1. A-type lanthanum oxide, lanthanum-site scandium, charge -1, spin 1/2, about Cs symmetry, nucleus: La with 7 O at 2.33 to 2.77 Å, 6.73 Å from the atom with the most spin, mean of 2 alike: r2SCAN on HSE06 geometries (remark: hardly checked against measurements for such a metal; the cell is far too small for this state; the orbital term is left out, and may be large; the isotropic part lacks core polarization) isotropic ¹³⁹La hyperfine coupling a 12.7 MHz, axial ¹³⁹La hyperfine coupling b (A∥ = a + 2b) -0.29 MHz